We ran HSE06+D3 on orthorhombic BiSeCl [Pmmn] and found that its V/N is 30.5 A^3/atom.
When Sc4P3S [Pm-3m] is calculated with LDA, the V/N is 17.3 A^3/atom.